{"formula": "orthorhombic ordered Nb0.5Ta0.5W0.5Mo0.5", "sg": "Pmmm, no. 47", "xc": "HSE", "compression modulus [GPa]": 250}
{"formula": "trigonal CsLuCdBr6", "sg": "P312, no. 149", "xc": "MACE-MPA-0 (machine-learned potential)", "compression modulus [GPa]": 11}
{"formula": "γ′-TiNi3", "xc": "HSE12s", "compression modulus [GPa]": 214}
{"formula": "GaAlS3", "sg": "Cmc21", "xc": "HSE06+D3(BJ)", "compression modulus [GPa]": 53}